First-principles data

Formula; Symmetry; System; Functional; Shortest Ca–Te bond length, q = -1 [Å]; Displacement of Ca from the lattice site in charge state -1 [Å]
rhombohedral Bi2Te3; R-3m; Ca on Bi's site; DFT-HSE06; 3.16; 0.11